Task: estimate the harmonic transition-state theory on r2SCAN+rVV10//rev-vdW-DF2 result for the reaction CH* → C* + H* on Al/Sc-terminated Al3Sc(111) precovered with 14.6 N per nm² (in-plane cell area 1.16 nm²) (remark: the same calculation in rev-vdW-DF2 missed its lab check on clean surfaces' barriers; the surface itself rearranges; the layer rearranges into a higher form than its reference, and a lower one may exist; the layer rearranges into a lower form than its reference; the layer has a lower arrangement that the search missed; the barrier may be too high, as the path starts above the reactants' lowest state; counts from the reactant's rearranged layer; may include a further rebuilding of the surface).
Answer: log10 of the site-normalized backward rate constant in s⁻¹ at unit coverages, 300 °C -12.0